{"compound": "Ni2In3", "space_group": "P-3m1", "system": "(11-20) surface, 4.4 Å film", "method": "HSE06", "remark": "doubtful", "density of states within about 0.2 eV of the Fermi energy [states/eV per atom]": 0.370}
{"compound": "Mg₄Au₂In", "space_group": "R3̄m", "system": "(101̄1) facet, film thickness 7.9 Å", "method": "rev-vdW-DF2", "remark": "doubtful", "density of states within about 0.2 eV of the Fermi energy [states/eV per atom]": 0.351}
{"compound": "Pd₂Au₃In₂", "system": "film, in (100) orientation,, ≈9-Å-thick layer with the outermost Pd substituted by Ag, indices in the ordered crystal's lattice basis", "method": "PBEsol", "remark": "doubtful", "density of states within about 0.2 eV of the Fermi energy [states/eV per atom]": 0.384}
{"compound": "TiFeP", "space_group": "P6̄2m", "system": "(101̄0) facet, film thickness 20.4 Å", "method": "r²SCAN", "remark": "doubtful", "density of states within about 0.2 eV of the Fermi energy [states/eV per atom]": 0.545, "spin polarization around the Fermi energy [%]": -12.42, "largest local magnetic moment (spin contribution) [Bohr magnetons]": 2.748}
{"compound": "YGaGe", "space_group": "P3m1", "system": "(112̄0) facet, film thickness 6.2 Å", "method": "HISS", "remark": "doubtful: the cell's symmetry or starting geometry may have kept it from a lower structure", "density of states within about 0.2 eV of the Fermi energy [states/eV per atom]": 0.447}
{"compound": "PtPdNi₂", "space_group": "R3̄m", "method": "r²SCAN", "density of states within about 0.2 eV of the Fermi energy [states/eV per atom]": 0.589, "average Fermi velocity [10⁵ m/s]": 5.040, "spin polarization around the Fermi energy [%]": -47.23, "GH [GPa]": 90.74, "VRH-averaged elastic modulus E [GPa]": 236.7, "elastic stiffness c11 [GPa]": 345.9}
{"compound": "VPdAu", "space_group": "I4mm", "system": "(110) facet, film thickness 3.9 Å", "method": "HSE06", "density of states within about 0.2 eV of the Fermi energy [states/eV per atom]": 0.333, "spin polarization around the Fermi energy [%]": 19.13}
{"compound": "Rh₂Ga₂Ge", "space_group": "P3̄m1", "system": "(101̄0) facet, film thickness 7.2 Å", "method": "r²SCAN", "remark": "doubtful", "density of states within about 0.2 eV of the Fermi energy [states/eV per atom]": 0.446}